Crystal  System  Theory  Remark  Trap energy E$_T$ − E$_V$ for the +2/+1 transition, with respect to the a-In$_2$O$_3$ valence band [eV]
Sn on In's site with added F near the interface of amorphous HfO2 on amorphous In2O3  3.0 Å into the amorphous In2O3 from interface 1  TASK  one site in one model; a metastable level in HSE06; the glass itself may hold the carrier; involves a charge at which the stack's own anions bond to each other; the same calculation in HSE06 missed its lab check  0.05